Simulation summary

Ba3In2Al (#14) by r2SCAN => Ba 5p electron count per atom (filled states) 6.0, occupied Ba 5p band center relative to the Fermi level -14.34 eV, In 5s electron count per atom (filled states) 1.4, occupied In 5s band center relative to the Fermi level -5.26 eV, In 5p electron count per atom (filled states) 2.8, occupied In 5p band center relative to the Fermi level -1.48 eV
Sr4SbNTe (Cmcm) by r²SCAN+rVV10 => Sb 5s electron count per atom (filled states) 1.8, antimony 5s band centre (filled states only, valence band top at zero) -8.33 eV, Sb 5p electron count per atom (filled states) 5.0, antimony 5p band centre (filled states only, valence band top at zero) -1.43 eV, N 2p electron count per atom (filled states) 4.9, nitrogen 2p band centre (filled states only, valence band top at zero) -1.24 eV
Ce2SeF4 (#166) by r²SCAN+U => Ce 5d electron count per atom (filled states) 1.1, cerium 5d band centre (filled states only, valence band top at zero) -4.86 eV, Ce 4f electron count per atom (filled states) 1.2, cerium 4f band centre (filled states only, valence band top at zero) -0.16 eV, Se 4p electron count per atom (filled states) 4.7, selenium 4p band centre (filled states only, valence band top at zero) -1.61 eV
Ag15InGa4 (P4/mmm) by r2SCAN => Ag 4d electron count per atom (filled states) 9.8, occupied Ag 4d band center relative to the Fermi level -5.10 eV, In 5s electron count per atom (filled states) 1.4, occupied In 5s band center relative to the Fermi level -6.03 eV, In 5p electron count per atom (filled states) 2.5, occupied In 5p band center relative to the Fermi level -3.43 eV
CdRuCl6 (C2/m) by r²SCAN+rVV10 => Cd 4d electron count per atom (filled states) 10, cadmium 4d band centre (filled states only, valence band top at zero) -7.49 eV, Ru 4d electron count per atom (filled states) 6.3, ruthenium 4d band centre (filled states only, valence band top at zero) -3.20 eV, Cl 3p electron count per atom (filled states) 5.4, chlorine 3p band centre (filled states only, valence band top at zero) -2.52 eV
C8H8BrNO (#2) by r²SCAN+rVV10 => N 2p electron count per atom (filled states) 3.2, nitrogen 2p band centre (filled states only, valence band top at zero) -4.21 eV, Br 4p electron count per atom (filled states) 5.0, bromine 4p band centre (filled states only, valence band top at zero) -2.41 eV
CrMnCo2 (#123) by r2SCAN => Cr 3d electron count per atom (filled states) 5.0, occupied Cr 3d band center relative to the Fermi level -2.52 eV, Mn 3d electron count per atom (filled states) 5.8, occupied Mn 3d band center relative to the Fermi level -2.68 eV, Co 3d electron count per atom (filled states) 7.8, occupied Co 3d band center relative to the Fermi level -2.39 eV
V3Ga2C (#213) by r2SCAN => C 2p electron count per atom (filled states) 3.3, occupied C 2p band center relative to the Fermi level -4.25 eV
YVO4 (P4/nbm) by r2SCAN => Y 4d electron count per atom (filled states) 1.1, yttrium 4d band centre (filled states only, valence band top at zero) -3.23 eV, V 3d electron count per atom (filled states) 2.9, vanadium 3d band centre (filled states only, valence band top at zero) -3.59 eV, O 2p electron count per atom (filled states) 4.8, oxygen 2p band centre (filled states only, valence band top at zero) -2.50 eV
TlNpPuO6 (#12) by r²SCAN+U => Np 5f electron count per atom (filled states) 3.6, neptunium 5f band centre (filled states only, valence band top at zero) -1.73 eV, Pu 6d electron count per atom (filled states) 1.5, plutonium 6d band centre (filled states only, valence band top at zero) -3.43 eV, Pu 5f electron count per atom (filled states) 4.6, plutonium 5f band centre (filled states only, valence band top at zero) -1.70 eV
La2Pd3AuGe4 (#115) by r2SCAN => La 5d electron count per atom (filled states) 2.1, occupied La 5d band center relative to the Fermi level -2.49 eV, La 4f electron count per atom (filled states) 0.2, occupied La 4f band center relative to the Fermi level -1.90 eV, Pd 4d electron count per atom (filled states) 9.2, occupied Pd 4d band center relative to the Fermi level -3.60 eV
Ag2HgZnF6 (#14) by r2SCAN => Ag 4d electron count per atom (filled states) 10, silver 4d band centre (filled states only, valence band top at zero) -0.61 eV, Hg 5d electron count per atom (filled states) 9.9, mercury 5d band centre (filled states only, valence band top at zero) -4.87 eV, Zn 3d electron count per atom (filled states) 9.9, zinc 3d band centre (filled states only, valence band top at zero) -3.94 eV
C18H32CuN2O16 (#2) by r²SCAN+rVV10 => C 2p electron count per atom (filled states) 2.5, carbon 2p band centre (filled states only, valence band top at zero) -5.74 eV, O 2p electron count per atom (filled states) 4.9, oxygen 2p band centre (filled states only, valence band top at zero) -4.06 eV
Ba2AgIn (#123) by r2SCAN => Ba 5p electron count per atom (filled states) 6.0, occupied Ba 5p band center relative to the Fermi level -14.11 eV, Ag 4d electron count per atom (filled states) 9.9, occupied Ag 4d band center relative to the Fermi level -4.65 eV, In 5s electron count per atom (filled states) 1.7, occupied In 5s band center relative to the Fermi level -4.90 eV
C26H6F4N4S4 (#2) by r²SCAN+rVV10 => C 2p electron count per atom (filled states) 2.5, carbon 2p band centre (filled states only, valence band top at zero) -5.58 eV, H 1s electron count per atom (filled states) 0.7, hydrogen 1s band centre (filled states only, valence band top at zero) -6.68 eV, N 2p electron count per atom (filled states) 3.5, nitrogen 2p band centre (filled states only, valence band top at zero) -3.96 eV
BiAlS2 (#156) by r²SCAN+rVV10 => Bi 6s electron count per atom (filled states) 1.9, occupied Bi 6s band center relative to the Fermi level -11.00 eV, Bi 6p electron count per atom (filled states) 2.7, occupied Bi 6p band center relative to the Fermi level -3.26 eV, Al 3p electron count per atom (filled states) 1.7, S 3p electron count per atom (filled states) 4.7